DFT results

When the clean SrO-terminated (001) surface of tetragonal SrTiO3 (lateral cell area of 1.21 nm²) is calculated with HSE06//r2SCAN+rVV10, the highest occupied state of the slab's upper half relative to the vacuum level is -4.77 eV and the lowest unoccupied state in the upper half of the slab, referenced to the vacuum level is -1.25 eV.